r²SCAN predicts that LaTl5S4 [P-1, #2] has a lattice parameter along the a axis of 4.234 angstrom, a lattice parameter b of 8.466 angstrom and a lattice parameter c of 9.496 angstrom.
r²SCAN predicts that ZnCdTe2 [P3m1, #156] has a lattice parameter along the a axis of 4.459 angstrom and a lattice parameter c of 22.21 angstrom.
r2SCAN+rVV10 predicts that substitutional Bi on the Se site in PdSiS2Se [C2/m, #12] (1 of 6 replaced) has a lattice parameter along the a axis of 14.28 angstrom, a lattice parameter b of 3.395 angstrom, a lattice parameter c of 9.496 angstrom, a ⟨d_NN⟩ (dopant site, 3-fold coordination) of 2.679 angstrom and a volume change per atom of 1.714 %.
r²SCAN predicts that As substituting for Se (next to 1 Cr, 3 Na and 2 Sc) in Na2ScCrSe4 [P2/m] (1 in 16) has a lattice parameter along the a axis of 6.651 angstrom, a lattice parameter b of 3.811 angstrom, a lattice parameter c of 7.243 angstrom, a ⟨d_NN⟩ (dopant site, 6-fold coordination) of 2.815 angstrom and a volume change per atom of 0.122 %.